Simulation summary

crystal & functional & remark & result \\
\hline
free-standing single layer of 1T-SnS$_2$ with one adsorbed copper atom & r²SCAN+rVV10 & - & most stable charge state for E$_F$ at midgap 1 e \\
Ta_Mo in free-standing monolayer 2H-MoSe$_2$ & r²SCAN+rVV10 & - & most stable charge state for E$_F$ at midgap -1 e \\
Cu_int inside the layer in free-standing InSe monolayer & dielectric-dependent range-separated hybrid r²SCAN & - & most stable charge state for E$_F$ at midgap 1 e; q$_{max}$ (stable charge states) 1 e; minimum stable defect charge q$_{min}$ -1 e \\
Mg_W in free-standing monolayer 2H-WSe$_2$ & HSE06 & a charge is only barely stable & most stable charge state for E$_F$ at midgap -1 e; q$_{max}$ (stable charge states) 1 e; minimum stable defect charge q$_{min}$ -2 e \\
Nb_Mo in free-standing monolayer 2H-MoS$_2$ & r²SCAN+rVV10 & - & most stable charge state for E$_F$ at midgap -1 e \\
Cu adatom on a freestanding 2H-WS$_2$ monolayer & HSE06 & - & most stable charge state for E$_F$ at midgap 1 e; q$_{max}$ (stable charge states) 1 e; minimum stable defect charge q$_{min}$ 0.00 e \\
free-standing single layer of 1T-PtSe$_2$ with one adsorbed chlorine atom & r²SCAN+rVV10 & - & most stable charge state for E$_F$ at midgap 0.00 e \\
an adatom of F on free-standing monolayer SnO & rev-vdW-DF2 & - & most stable charge state for E$_F$ at midgap -1 e \\